CaAl2S4 [Pnma], at 300 K
functional: r2SCAN meta-GGA
median phonon MFP for thermal transport: 35 nm
median heat-carrier speed: 3.2 km/s
median lifetime of heat-carrying phonons: 10 ps

lanthanum dititanate [C2/m], at 300 K
functional: r2SCAN meta-GGA
median phonon MFP for thermal transport: 12 nm
median heat-carrier speed: 2.7 km/s
median lifetime of heat-carrying phonons: 4.6 ps